First-principles data

Calculations on antiperovskite Sc₃SnC (r²SCAN geometry) with PBEsol + Boltzmann transport with a constant mean free path (remark: the same calculation in r2SCAN missed its lab check) yield a weak-field ordinary Hall coefficient at 295 K of -4.18 ×10⁻¹⁰ m³/C. With HSE06 + Boltzmann transport with a constant relaxation time, we obtain for Mo5As4 (space group I4/m) (r2SCAN structure) (remark: the same calculation in r2SCAN missed its lab check on Hall coefficients for a constant mean free path; a component's sign depends on the scattering that is assumed; so anisotropic that a polycrystal's value can lie far from the mean) a weak-field ordinary Hall coefficient at 295 K with the magnetic field along the a axis of -4.22 ×10⁻¹⁰ m³/C, a normal Hall coefficient at 295 K in a weak magnetic field parallel to c (negative for n-type conduction) of 0.431 ×10⁻¹⁰ m³/C and an ordinary Hall effect (OHE) coefficient averaged over orientations at 295 K (weak field, negative for electrons) of -2.67 ×10⁻¹⁰ m³/C. Calculations on YNiC₂ (space group Amm2) (r²SCAN geometry, a < b < c setting) with HSE06 + Boltzmann transport with a constant mean free path (remark: the same calculation in r2SCAN missed its lab check; the lattice has imaginary phonons at 295 K in one or more functionals; a component's sign depends on the scattering that is assumed; so anisotropic that a polycrystal's value can lie far from the mean) yield a weak-field ordinary Hall coefficient at 295 K with the magnetic field along the a axis of 32.6 ×10⁻¹⁰ m³/C, an ordinary low-field Hall coefficient R_H for B ∥ b at 295 K (negative for electrons) of -3.20 ×10⁻¹⁰ m³/C, a normal Hall coefficient at 295 K in a weak magnetic field parallel to c (negative for n-type conduction) of -1.13 ×10⁻¹⁰ m³/C and an ordinary Hall effect (OHE) coefficient averaged over orientations at 295 K (weak field, negative for electrons) of 9.41 ×10⁻¹⁰ m³/C. Calculations on TiAs₂ (space group Pnnm) (r2SCAN cell and atomic positions, with b > a > c) with LAK + Boltzmann transport with a constant relaxation time (remark: the same calculation in r2SCAN missed its lab check on Hall coefficients for a constant mean free path; so anisotropic that a polycrystal's value can lie far from the mean) yield a weak-field ordinary Hall coefficient at 295 K with the magnetic field along the a axis of -21.5 ×10⁻¹⁰ m³/C, an ordinary low-field Hall coefficient R_H for B ∥ b at 295 K (negative for electrons) of -2.34 ×10⁻¹⁰ m³/C, a normal Hall coefficient at 295 K in a weak magnetic field parallel to c (negative for n-type conduction) of -48.2 ×10⁻¹⁰ m³/C and an ordinary Hall effect (OHE) coefficient averaged over orientations at 295 K (weak field, negative for electrons) of -24.0 ×10⁻¹⁰ m³/C. With r2SCAN + Boltzmann transport with electron-phonon scattering, we obtain for LaAu2 (space group P6/mmm) (remark: this method missed its lab check on Hall coefficients for a constant mean free path; the lattice has imaginary phonons at 295 K in one or more functionals; the phonons aren't converged) a weak-field ordinary Hall coefficient at 295 K with the magnetic field along the a axis of 0.163 ×10⁻¹⁰ m³/C, a normal Hall coefficient at 295 K in a weak magnetic field parallel to c (negative for n-type conduction) of 0.479 ×10⁻¹⁰ m³/C, an ordinary Hall effect (OHE) coefficient averaged over orientations at 295 K (weak field, negative for electrons) of 0.269 ×10⁻¹⁰ m³/C and a Hall mobility μ_H limited by electron-phonon scattering (T = 295 K, from orientationally averaged quantities) of 0.83 cm2/V·s. Calculations on LaPdGa₆ (space group P4/mmm) (r²SCAN geometry) with PBEsol + Boltzmann transport with a constant mean free path (remark: the same calculation in r2SCAN missed its lab check; so anisotropic that a polycrystal's value can lie far from the mean) yield a weak-field ordinary Hall coefficient at 295 K with the magnetic field along the a axis of 7.28 ×10⁻¹⁰ m³/C, a normal Hall coefficient at 295 K in a weak magnetic field parallel to c (negative for n-type conduction) of 1.29 ×10⁻¹⁰ m³/C and an ordinary Hall effect (OHE) coefficient averaged over orientations at 295 K (weak field, negative for electrons) of 5.28 ×10⁻¹⁰ m³/C. Calculations on HfV₂H₄ (space group I4₁/a) (r²SCAN geometry) with HSE06 + Boltzmann transport with a constant relaxation time (remark: the same calculation in r2SCAN missed its lab check on Hall coefficients for a constant mean free path) yield a weak-field ordinary Hall coefficient at 295 K with the magnetic field along the a axis of -0.870 ×10⁻¹⁰ m³/C, a normal Hall coefficient at 295 K in a weak magnetic field parallel to c (negative for n-type conduction) of -1.83 ×10⁻¹⁰ m³/C and an ordinary Hall effect (OHE) coefficient averaged over orientations at 295 K (weak field, negative for electrons) of -1.19 ×10⁻¹⁰ m³/C. With r2SCAN + Boltzmann transport with electron-phonon scattering, we obtain for rhombohedral Ni₃C (remark: this method missed its lab check on Hall coefficients for a constant mean free path) a weak-field ordinary Hall coefficient at 295 K with the magnetic field along the a axis of -0.897 ×10⁻¹⁰ m³/C, a normal Hall coefficient at 295 K in a weak magnetic field parallel to c (negative for n-type conduction) of 1.50 ×10⁻¹⁰ m³/C and an ordinary Hall effect (OHE) coefficient averaged over orientations at 295 K (weak field, negative for electrons) of -0.097 ×10⁻¹⁰ m³/C. With PBEsol + Boltzmann transport with electron-phonon scattering, we obtain for zvyagintsevite (Pd₃Pb) (remark: the same calculation in r2SCAN missed its lab check on Hall coefficients for a constant mean free path) a weak-field ordinary Hall coefficient at 295 K of 21.0 ×10⁻¹⁰ m³/C and a phonon-limited μ_H(295 K) of 64 cm2/V·s. Calculations on RhZn₁₃ (space group C2/m) (structure relaxed with r2SCAN, axes chosen so that a > b > c) with LAK + Boltzmann transport with a constant relaxation time (remark: the same calculation in r2SCAN missed its lab check on Hall coefficients for a constant mean free path; a component's sign depends on the scattering that is assumed) yield an ordinary Hall effect (OHE) coefficient averaged over orientations at 295 K (weak field, negative for electrons) of 1.93 ×10⁻¹⁰ m³/C. Calculations on YCo₂Si₂ (space group I4/mmm) (r²SCAN geometry) with HSE06 + Boltzmann transport with a constant mean free path (remark: the same calculation in r2SCAN missed its lab check; a component's sign depends on the scattering that is assumed) yield a weak-field ordinary Hall coefficient at 295 K with the magnetic field along the a axis of 3.59 ×10⁻¹⁰ m³/C, a normal Hall coefficient at 295 K in a weak magnetic field parallel to c (negative for n-type conduction) of 0.741 ×10⁻¹⁰ m³/C and an ordinary Hall effect (OHE) coefficient averaged over orientations at 295 K (weak field, negative for electrons) of 2.64 ×10⁻¹⁰ m³/C. With PBEsol + Boltzmann transport with a constant relaxation time, we obtain for pyrite-type OsO₂ (r²SCAN geometry) (remark: the same calculation in r2SCAN missed its lab check on Hall coefficients for a constant mean free path) a weak-field ordinary Hall coefficient at 295 K of 2.43 ×10⁻¹⁰ m³/C. With r2SCAN + Boltzmann transport with a constant mean free path, we obtain for cubic CsAuCl₃ (r²SCAN geometry) (remark: this method missed its lab check; without dispersion, so weakly bound layers or chains may lie too far apart) a weak-field ordinary Hall coefficient at 295 K of 4.97 ×10⁻¹⁰ m³/C. With r2SCAN + SOC + Boltzmann transport with a constant mean free path, we obtain for TaBe₃ (space group R3̄m) (r²SCAN geometry) (remark: the same calculation in r2SCAN missed its lab check; the mean Hall coefficient's sign depends on the scattering that is assumed) a weak-field ordinary Hall coefficient at 295 K with the magnetic field along the a axis of -1.04 ×10⁻¹⁰ m³/C, a normal Hall coefficient at 295 K in a weak magnetic field parallel to c (negative for n-type conduction) of -2.21 ×10⁻¹⁰ m³/C and an ordinary Hall effect (OHE) coefficient averaged over orientations at 295 K (weak field, negative for electrons) of -1.43 ×10⁻¹⁰ m³/C. Calculations on YRu2Ge2 (space group I4/mmm) (r2SCAN structure) with LAK + Boltzmann transport with a constant relaxation time (remark: the same calculation in r2SCAN missed its lab check on Hall coefficients for a constant mean free path) yield a weak-field ordinary Hall coefficient at 295 K with the magnetic field along the a axis of 3.07 ×10⁻¹⁰ m³/C, a normal Hall coefficient at 295 K in a weak magnetic field parallel to c (negative for n-type conduction) of 0.621 ×10⁻¹⁰ m³/C and an ordinary Hall effect (OHE) coefficient averaged over orientations at 295 K (weak field, negative for electrons) of 2.26 ×10⁻¹⁰ m³/C. Calculations on CaZnSn (space group P6₃/mmc) (r²SCAN geometry) with PBEsol + Boltzmann transport with a constant relaxation time (remark: the same calculation in r2SCAN missed its lab check on Hall coefficients for a constant mean free path; the mean Hall coefficient's sign depends on the scattering that is assumed; so anisotropic that a polycrystal's value can lie far from the mean) yield a weak-field ordinary Hall coefficient at 295 K with the magnetic field along the a axis of 21.9 ×10⁻¹⁰ m³/C, a normal Hall coefficient at 295 K in a weak magnetic field parallel to c (negative for n-type conduction) of 50.7 ×10⁻¹⁰ m³/C and an ordinary Hall effect (OHE) coefficient averaged over orientations at 295 K (weak field, negative for electrons) of 31.5 ×10⁻¹⁰ m³/C. With r2SCAN + Boltzmann transport with a constant mean free path, we obtain for NaAuSn (space group Pnma) (relaxed using the r2SCAN functional, b the shortest axis and c the longest) (remark: this method missed its lab check; the bands' parts of the mean Hall coefficient nearly cancel, so unequal scattering could change even its sign) a weak-field ordinary Hall coefficient at 295 K with the magnetic field along the a axis of 1.42 ×10⁻¹⁰ m³/C, an ordinary low-field Hall coefficient R_H for B ∥ b at 295 K (negative for electrons) of -4.15 ×10⁻¹⁰ m³/C, a normal Hall coefficient at 295 K in a weak magnetic field parallel to c (negative for n-type conduction) of -4.18 ×10⁻¹⁰ m³/C and an ordinary Hall effect (OHE) coefficient averaged over orientations at 295 K (weak field, negative for electrons) of -2.31 ×10⁻¹⁰ m³/C. With r2SCAN + Boltzmann transport with a constant mean free path, we obtain for Mg₃Pd (space group P6₃/mmc) (r²SCAN geometry) (remark: this method missed its lab check; a component's sign depends on the scattering that is assumed; the bands' parts of the mean Hall coefficient nearly cancel, so unequal scattering could change even its sign) a weak-field ordinary Hall coefficient at 295 K with the magnetic field along the a axis of -0.212 ×10⁻¹⁰ m³/C, a normal Hall coefficient at 295 K in a weak magnetic field parallel to c (negative for n-type conduction) of 0.646 ×10⁻¹⁰ m³/C and an ordinary Hall effect (OHE) coefficient averaged over orientations at 295 K (weak field, negative for electrons) of 0.074 ×10⁻¹⁰ m³/C. With HSE06 + Boltzmann transport with a constant mean free path, we obtain for LaRe₂Si₂ (space group Imma) (r²SCAN geometry, a < b < c setting) (remark: the same calculation in r2SCAN missed its lab check; a component's sign depends on the scattering that is assumed; so anisotropic that a polycrystal's value can lie far from the mean) a weak-field ordinary Hall coefficient at 295 K with the magnetic field along the a axis of -8.84 ×10⁻¹⁰ m³/C, an ordinary low-field Hall coefficient R_H for B ∥ b at 295 K (negative for electrons) of 4.71 ×10⁻¹⁰ m³/C, a normal Hall coefficient at 295 K in a weak magnetic field parallel to c (negative for n-type conduction) of -1.27 ×10⁻¹⁰ m³/C and an ordinary Hall effect (OHE) coefficient averaged over orientations at 295 K (weak field, negative for electrons) of -1.80 ×10⁻¹⁰ m³/C. With HSE06 + Boltzmann transport with a constant relaxation time, we obtain for ZrGa₂ (space group Cmmm) (DFT-r2SCAN optimised structure, a_0 < c_0 < b_0) (remark: the same calculation in r2SCAN missed its lab check on Hall coefficients for a constant mean free path; a component's sign depends on the scattering that is assumed) a weak-field ordinary Hall coefficient at 295 K with the magnetic field along the a axis of -3.20 ×10⁻¹⁰ m³/C, an ordinary low-field Hall coefficient R_H for B ∥ b at 295 K (negative for electrons) of 2.56 ×10⁻¹⁰ m³/C, a normal Hall coefficient at 295 K in a weak magnetic field parallel to c (negative for n-type conduction) of 2.70 ×10⁻¹⁰ m³/C and an ordinary Hall effect (OHE) coefficient averaged over orientations at 295 K (weak field, negative for electrons) of 0.685 ×10⁻¹⁰ m³/C. Calculations on shandite-type Rh₃Pb₂Se₂ (r²SCAN geometry) with LAK + Boltzmann transport with a constant mean free path (remark: the same calculation in r2SCAN missed its lab check; the mean Hall coefficient's sign depends on the scattering that is assumed) yield a weak-field ordinary Hall coefficient at 295 K with the magnetic field along the a axis of 2.96 ×10⁻¹⁰ m³/C, a normal Hall coefficient at 295 K in a weak magnetic field parallel to c (negative for n-type conduction) of 2.59 ×10⁻¹⁰ m³/C and an ordinary Hall effect (OHE) coefficient averaged over orientations at 295 K (weak field, negative for electrons) of 2.83 ×10⁻¹⁰ m³/C. With r2SCAN + Boltzmann transport with a constant relaxation time, we obtain for L12 LuPd₃ (r²SCAN geometry) (remark: this method missed its lab check on Hall coefficients for a constant mean free path) a weak-field ordinary Hall coefficient at 295 K of 1.23 ×10⁻¹⁰ m³/C. Calculations on La7Pd3 (space group P63mc) (r2SCAN structure) with r2SCAN + Boltzmann transport with a constant relaxation time (remark: this method missed its lab check on Hall coefficients for a constant mean free path) yield a weak-field ordinary Hall coefficient at 295 K with the magnetic field along the a axis of 4.10 ×10⁻¹⁰ m³/C, a normal Hall coefficient at 295 K in a weak magnetic field parallel to c (negative for n-type conduction) of -10.2 ×10⁻¹⁰ m³/C and an ordinary Hall effect (OHE) coefficient averaged over orientations at 295 K (weak field, negative for electrons) of -0.666 ×10⁻¹⁰ m³/C. With HSE06 + Boltzmann transport with a constant relaxation time, we obtain for HfMoP (space group P-62m) (r2SCAN structure) (remark: the same calculation in r2SCAN missed its lab check on Hall coefficients for a constant mean free path; the mean Hall coefficient's sign depends on the scattering that is assumed; so anisotropic that a polycrystal's value can lie far from the mean) a weak-field ordinary Hall coefficient at 295 K with the magnetic field along the a axis of 2.85 ×10⁻¹⁰ m³/C, a normal Hall coefficient at 295 K in a weak magnetic field parallel to c (negative for n-type conduction) of -11.0 ×10⁻¹⁰ m³/C and an ordinary Hall effect (OHE) coefficient averaged over orientations at 295 K (weak field, negative for electrons) of -1.76 ×10⁻¹⁰ m³/C.